DFT results

A surface Hf atom (bonded to 6 O, and to Cl of the adsorbate; 3.3 Å below the adsorbate-free surface's top heavy atom) beside intact adsorbed GaCl3 on amorphous HfO<sub>2</sub> bearing 6.7 OH groups per square nanometer (θ = 0.84 nm⁻²) was studied in PBEsol ΔSCF on r2SCAN+rVV10 geometries (remark: its lab check passed, but had no case like this; one small patch, and a learned potential made the glass; a bond of the surface opens; less sure for a transition metal in a compound), where its XPS chemical shift of Hf 4f7/2 from the substrate component equals 0.28 eV.